First-principles data

compound, space group, case, functional, remark, surface energy per unit area [J/m²], measured
rock-salt NbC(001) surface, -, 17.9 Å film, DFT (PBE), -, 1.41, NbC (Fm-3m): mean surface energy 2.35 J/m²
NiFe4(010) surface, Fmmm, 5.9 Å film, EAM (force field), -, 1.61, -
SnPbS2, P4/mmm, "(110) surface, 11.7 Å film", PET-OMat-S (machine-learned potential), -, 0.05, -
YLaO3(11-20) surface, P3m1, 7.6 Å film, DFT (LDA), doubtful: it includes the strain energy of another functional's geometry, 1.27, -
fluorite-type CoSi2(110) surface, -, 3.8 Å film, DFT (PBE), -, 1.58, -
CuNi(11-20) surface, P-6m2, 4.9 Å film, SevenNet-l3i5 (machine-learned potential), -, 1.93, -
Si2CGe(100) surface, Pmn2_1, 6.7 Å film, DFT (PBEsol), doubtful: it includes the strain energy of another functional's geometry, 0.90, -
GaTiSb(100) surface, Fdd2, 5.3 Å film, PET-OMat-S (machine-learned potential), -, 0.61, -
Ag3AuS2, R32, "(0001) surface, 5.5 Å film", DFT (LDA), -, 0.93, -
MgTa2O6, P42/mnm, "(100) surface, 7.1 Å film", MACE-MPA-0 (machine-learned potential), -, 0.99, -
alpha-TiO(100) surface, C2/m, 16.7 Å film, SevenNet-0 (machine-learned potential), -, 1.15, -
Al3P2As(010) surface, Imm2, 17.6 Å film, PW91, doubtful: it includes the strain energy of another functional's geometry, 0.94, -
Sn2Ni3Sb2(001) surface, C2/m, 15.4 Å film, DFT (PBEsol), -, 0.87, -
AlFe(110) surface, Pm-3m, 8.1 Å film, EAM (force field), -, 1.18, -
TiHfN(100) surface, Cmmm, 13.9 Å film, DFT (LDA), doubtful: it includes the strain energy of another functional's geometry, 2.60, -
CoFeCaAs2(100) surface, I-4m2, 3.9 Å film, MACE-MPA-0 (machine-learned potential), -, 1.11, -